DFT results

As(OEt)3 adsorbed on bare Cu(111), coverage 0.67 per nm², reacted: split into C4H10AsO2 (on Cu) and C2H5O (on Cu), 1 As-O bond opened by r²SCAN+rVV10 (remark: this method missed its lab check; other products may be lower) → reactive adsorption energy from the gas (negative if exothermic) -1.80 eV
SiF2(NHSiH3)2 + H3PO4 → SiH3(NH2) + SiF2(NHSiH3)(OP(O)(OH)2) in aqueous solution, undissociated species, c = 1 mol/L, pure H2O as implicit solvent only by ωB97M-V/SMD//B3LYP-D4 (remark: checked against only a few measurements) → ΔrG(25 °C) -17.7 kJ/mol, electronic reaction energy -20.7 kJ/mol
In-Zn-O in the amorphous phase (In:Zn at. ratio 5:1), O atom (neighbours Zn at 1.99 Å (which has 4 O), In at 2.04 Å (4 O), In at 2.19 Å (6 O), In at 2.35 Å (6 O); 3.23 Å from the defect) at an O vacancy holding one H (charge +1; as H on metal; the missing O was bonded to 3 In and 1 Zn; nearest metals In at 2.0 Å, Zn at 2.5 Å, In at 2.6 Å, In at 2.8 Å and In at 3.0 Å) by HSE06 ΔSCF on r²SCAN geometries (remark: not checked against measurements; a learned potential made the glass; without the cell's charged background, about 0.2 eV higher per unit of positive charge) → XPS chemical shift ΔEb of the O 1s level relative to its mean in the defect-free film 0.73 eV
O1 Zn1, vacancy–F complex (V_Zn–F_O), charge +1, spin 1, about Cs symmetry, nucleus: Zn with 4 O at 1.94 to 2.01 Å, 2.01 Å from the atom with the most spin, mean of 2 alike, the lower in isotropic coupling's size of 2 such by HSE06 → ⁶⁷Zn electric quadrupole coupling e²qQ/h 17.5 MHz, η_EFG 0.23, spin density integrated over the atom's Voronoi cell 0.008 electrons, s-orbital spin population in the atom's PAW sphere -0.005 electrons, PAW-sphere p spin population of the atom -0.005 electrons, d-projected spin magnetization within the atom's PAW sphere 0.018 electrons
hydrogen-passivated (2×1) reconstruction of the silicon (001) surface, outside the reaction site, reaction GeH3* + H* → GeH2* + H2(g) (elimination from an adsorbed fragment; the group's H leaves with the other site's H) at neighbouring atoms of two dimers in one row (Si-GeH3 and Si-H), in-plane supercell area 2.36 nm² by r²SCAN+rVV10 (remark: not checked against measurements) → reaction energy with products at infinite separation 1.12 eV, reaction energy to the adsorbed products, before desorption 1.07 eV, energy required to desorb the gaseous product 0.05 eV
O interstitial in amorphous In-Ga-O (In:Ga = 1:5), where, in charge state 0, a peroxide bond joins an O with 1.99 and 2.07 Å bonds to Ga and an O with 1.88 and 2.34 Å bonds to Ga, EF at the conduction band bottom, referenced to half the energy of O2 by HISS (remark: a learned potential made the glass; not checked against measurements, and a related check on crystals missed; a single hole may be bound too weakly; one site in one model; a lower form of another sort isn't counted) → energy required to form the defect in charge state -1 -1.16 eV
amorphous HfO2 with 6.7 OH per nm², carrying the product of O-H* + RuO4 → O-RuO3(OH)*, reaction RuO3(OH)* + H2 → (RuO3(OH)·H2)* (with its H-H bond parted), 1.19 nm² supercell, gas pressure 10 Pa by transition-state theory on HSE06-D3(BJ)//r²SCAN+rVV10 (remark: not checked against measurements; one patch of a glass that a learned potential made) → log10 of the net turnover frequency in s⁻¹ at 150 °C, neglecting competing reactions 3.0, log10 of the net turnover frequency in s⁻¹ at 250 °C, neglecting competing reactions 3.0, log10 of the net turnover frequency in s⁻¹ at 350 °C, neglecting competing reactions 3.0, log10 of the net turnover frequency in s⁻¹ at 450 °C, neglecting competing reactions 3.1
a-InGaZnO (In:Ga:Zn = 2:3:1), O atom (of those within 4 Å) whose 1s level changes most at an O vacancy holding one H (charge +1) by r²SCAN ΔSCF (remark: not checked against measurements; a learned potential made the glass; without the cell's charged background, about 0.2 eV higher per unit of positive charge; some sites include a lasting rearrangement of the glass) → average O 1s chemical shift from the mean oxygen binding energy in the defect-free film (6 sites) 0.18 eV, ΔBE(O 1s) relative to the O mean in the defect-free film (min of 6 sites) -0.30 eV, highest O 1s core-level shift among 6 sites, relative to the mean O 1s binding energy of the defect-free film 0.66 eV
monoclinic ZrO2 [P21/c], oxygen divacancy (V_O–V_O), net charge -1, electron spin 1/2, host O sites with 4 bonds to Zr averaging 2.21 Å and 4 averaging 2.21 Å, symmetry close to Ci by HSE06 → combined contribution of all oxygen atoms to the net spin magnetisation 0.23 electrons, combined contribution of all zirconium atoms to the net spin magnetisation 0.77 electrons
N1 Nb1 [P-6m2], Si diffusing by the vacancy mechanism, occupying the N lattice site, associated with a missing N atom by optB86b-vdW on r²SCAN geometries (remark: the same calculation in r2SCAN missed its lab check) → diffusion activation energy at constant vacancy concentration 3.04 eV
Sn(SiH3)⁻(g) → Sn⁻(g) + SiH3(g) by ωB97M-V//ωB97X-D3(BJ) (remark: not checked against measurements) → dissociation energy (T = 0 K) 2.56 eV
hexagonal BaTiSe3, r²SCAN geometry by PBEsol + Boltzmann transport with a constant mean free path (remark: not checked against measurements; without dispersion, so weakly bound layers or chains may lie too far apart) → [ρ(B) − ρ(0)]/ρ(0) (orbital, B ⊥ J, mean of three axes, Bλ = 100 T nm) 3.9 %, [ρ(B) − ρ(0)]/ρ(0) (orbital, B ⊥ J, mean of three axes, Bλ = 1000 T nm) 60 %, three-axis-averaged longitudinal orbital magnetoresistance at Bλ = 100 T·nm 1.6 %, three-axis-averaged longitudinal orbital magnetoresistance at Bλ = 1000 T·nm 17 %
In2O3 with an amorphous structure, O atom (bonded to 4 In; 3.37 Å from the defect) at an O vacancy (charge +2; the missing O was bonded to 3 In; nearest metals In at 2.2 Å, In at 2.4 Å, In at 2.6 Å, In at 3.2 Å and In at 3.6 Å) by HSE06 on r²SCAN geometries (remark: such values missed their lab check; a learned potential made the glass) → ¹⁷O quadrupole coupling constant (C_Q) -1.73 MHz
amorphous InGaZnO4 of low density (5.53 g/cm³), Ga atom (bonded to 4 O; 3.70 Å from the defect) at an O vacancy holding one H (charge -1; as H on metal; the missing O was bonded to 2 In and 1 Zn; nearest metals Zn at 1.7 Å, In at 1.7 Å, In at 2.3 Å, Zn at 3.2 Å and In at 3.3 Å) by HSE06 on r²SCAN geometries (remark: such values missed their lab check; a learned potential made the glass; metals trap two of the electrons, and in HSE06 such forms are almost never as stable as charge +1) → ⁷¹Ga NMR quadrupolar coupling parameter C_Q -18.5 MHz
the aqueous conversion of [Hf(HO2)(OH)3(H2O)2] (distorted pentagonal bipyramidal, singlet, ligand bound by 1 O and 1 OH, protonated at coordinated O) to [Hf(HO2)(OH)3(H2O)] (octahedral, singlet, ligand bound by 1 O and 1 OH, protonated at coordinated O), balanced by liquid water; ligand, in any protonation state: peroxide by r²SCAN-D4/SMD//B3LYP-D4 with no outer waters (remark: not checked against measurements) → ΔG°(25 °C) 2.3 kJ/mol
second transition state in the aqueous cleavage of the Si-N bond of Si(NH2)F2-N(SiH3)2 (a cluster model of silicon nitride) by water, 3 further explicit waters, in pure water, associative path; at this point: 3 H transfers by ωB97M-V/SMD//B3LYP-D4 → WBI of the Si–N bond to the leaving group 0.71, IAO partial charge of the central Si 1.87 e, IAO atomic charge on the departing N atom -1.32 e
SiIN(C(CH3)(NCH(CH3)2))(CH(CH3)2)* → iPr-amd* + SiI* on the Ni-terminated δ-Ni2Si(100) surface (axes b < a < c), iPr-amd: N,N'-diisopropylacetamidinate by rev-vdW-DF2 (remark: the surface itself rearranges; the barrier may be too low, as DFT didn't follow the whole path) → N-Si bond length in the transition state (breaking bond) 2.49 Å, rigid-slab imaginary frequency at the first-order saddle point, given as a positive number 74 cm-1, net Bader charge on the adsorbate in the activated complex -0.16 e, zero-point energy correction to the forward activation energy -0.02 eV
gas-phase dissociative ionization e⁻ + Zn(OMe) → Zn⁺ + OCH3 + 2 e⁻ by r²SCAN-D4//ωB97X-D3(BJ) (remark: not checked against measurements) → reaction threshold energy from thermochemistry at 0 K 10.64 eV
Gd-doped wurtzite AlN with Gd on 33.3% of cation sites, fully relaxed, single Al32Gd16N48 SQS, single domain by HSE06 (remark: not checked against measurements) → elastic stiffness C11 246 GPa, elastic stiffness C12 125 GPa, elastic stiffness C13 117 GPa, elastic stiffness C33 235 GPa, elastic stiffness C44 70 GPa
two-atom system of uncharged Si and Ta in free space, lowest-energy electronic solution found, vs. two non-interacting atoms by scalar-relativistic LDA (remark: not checked against measurements) → interaction energy at a separation of 0.6 Å 785.9 eV, interaction energy at a separation of 0.7 Å 460.0 eV, interaction energy at a separation of 0.8 Å 285.5 eV
two-atom system of uncharged Nb and Pt in free space, lowest electronic state found, unrestricted calculation by scalar-relativistic r²SCAN → 2M_S at R = 0.8 Å 3, 2M_S at R = 0.9 Å 3, 2M_S at R = 1 Å 3, 2M_S at R = 1.1 Å 3, 2M_S at R = 1.2 Å 3, 2M_S at R = 1.3 Å 3
β-Ga2O3:Sb (C2/m) with [Sb] = 3.2×10²¹ cm⁻³ (8.33% of the Ga sites), periodic array of neutral dopants, site beside 6 O, at the undoped r2SCAN lattice, site symmetry m by r2SCAN (remark: not checked against measurements) → average distance from Sb to its nearest neighbors 2.216 Å, length of the shortest bond to antimony 2.180 Å, longest Sb nearest-neighbor bond length 2.244 Å, Sb off-centering distance 0.20 Å, average nearest-neighbor distance of the replaced atom in the undoped crystal 1.998 Å, average relative change in lattice parameter for an unconstrained cell 1.344 %
bare (111)-oriented iridium surface, surface Ir atom (bonded to 9 Ir, and to O of the adsorbate; level with the adsorbate-free surface's top heavy atom) beside intact adsorbed SO2, surface concentration Γ = 0.98 nm⁻² by r²SCAN+rVV10 → smallest bonded Ir–Ir distance 2.64 Å, longest Ir–Ir bond 2.80 Å, interatomic distance of the Ir-O bond (substrate to adsorbate) 2.14 Å
WCl6 on tetragonal WSi2(112) with Si termination by rev-vdW-DF2 (remark: some starts fell apart, so it may be short-lived) → ZPE change on adsorption 0.01 eV, Bader net charge Q_ads -1.28 e, adsorption-induced work function change at a coverage of one adsorbate per 1.24 nm² 0.74 eV, highest harmonic vibrational frequency of the adsorbate 386 cm-1